DFT results

[DFT-LDA] wurtzite gallium(III) nitride(10-10) surface, 5.5 Å film (remark: doubtful: it includes the strain energy of another functional's geometry): surface formation energy = 1.77 J/m^2
[PET-MAD-S 1.6 (machine-learned potential)] α-zirconium(0001) surface, 10.3 Å film: surface formation energy = 1.79 J/m^2; vs measured: Zr (α (hcp), P63/mmc): mean surface energy = 1.9 J/m²
[GGA-PBEsol] CrB-type calcium monosilicide(001) surface, 7.7 Å film: surface formation energy = 0.94 J/m^2
[SevenNet-0 (machine-learned potential)] indium(III) antimonide(100) surface (Imm2), 16.8 Å film: surface formation energy = 0.19 J/m^2
[EAM (force field)] Pd2Al (Pnma), (010) surface, 8.2 Å film (remark: doubtful: this method may have relaxed the cell to another structure than the given one): surface formation energy = 1.43 J/m^2
[DFT-LDA] calcium hexaboride(110) surface (Pm-3m), 14.6 Å film (remark: doubtful: it includes the strain energy of another functional's geometry): surface formation energy = 3.22 J/m^2
[MACE-MPA-0 (machine-learned potential)] NaCl-type lanthanum antimonide(001) surface, 12.9 Å film: surface formation energy = 0.48 J/m^2
[MACE-MPA-0 (machine-learned potential)] AuAlO2 (R-3m), (11-20) surface, 4.3 Å film: surface formation energy = 1.26 J/m^2
[EAM (force field)] Fe5Ni2(100) surface (C2/m), 12.2 Å film: surface formation energy = 1.69 J/m^2
[PET-MAD-S 1.6 (machine-learned potential)] silver subfluoride (Ag2F), (11-20) slab, 5.9 Å film: surface formation energy = 0.78 J/m^2
[r2SCAN meta-GGA] Sn3CGe2(11-20) surface (P3m1), 8.1 Å film: surface formation energy = 0.62 J/m^2
[PET-OMat-S (machine-learned potential)] VSe (P63/mmc), (11-20) surface, 7.3 Å film (remark: not the ground state): surface formation energy = 0.69 J/m^2
[GGA-PBEsol] monoclinic hafnium dioxide(010) surface, 10.3 Å film: surface formation energy = 2.75 J/m^2
[GGA-PBE] NaLaNi2O4(010) surface (Amm2), 3.6 Å film: surface formation energy = 0.54 J/m^2
[GGA-PBEsol] Ga3AlN2P2(010) surface (Cm), 5.3 Å film: surface formation energy = 1.06 J/m^2
[PET-OMat-S (machine-learned potential)] GeSi3C3Sn (P3m1), (11-20) surface, 8.5 Å film: surface formation energy = 0.95 J/m^2
[DFT-LDA] orthorhombic Ag2SO4 (Fddd), (010) surface, 14.2 Å film (remark: doubtful: it includes the strain energy of another functional's geometry): surface formation energy = 0.63 J/m^2
[GGA-PBEsol] Y2HfGeO7(010) surface (Cm), 4.6 Å film: surface formation energy = 1.32 J/m^2
[EAM (force field)] 3C-elemental silver(111) surface, 12.0 Å film: surface formation energy = 0.62 J/m^2; vs measured: Ag (Fm-3m): mean surface energy = 1.13 J/m² (solid-vapor interface)
[SevenNet-0 (machine-learned potential)] IrCoGeSi(001) surface (P21), 4.7 Å film (remark: doubtful): surface formation energy = 0.89 J/m^2
[GGA-PBE] Hf (P6/mmm), (0001) surface, 13.1 Å film (remark: doubtful: it includes the strain energy of another functional's geometry): surface formation energy = 1.65 J/m^2
[DFT-LDA] rock-salt cadmium(II) oxide(001) surface, 7.0 Å film: surface formation energy = 0.82 J/m^2; vs measured: CdO (Fm-3m): mean surface energy = 0.5 J/m² (rough surface enthalpy from heat of dissolution of powder, heat of solution calorimetry)
[r2SCAN meta-GGA] rock-salt titanium mononitride(110) surface, 4.5 Å film: surface formation energy = 3.13 J/m^2
[GGA-PBEsol] ThCr2Si2-type CeNi2As2(100) surface, 4.0 Å film: surface formation energy = 1.27 J/m^2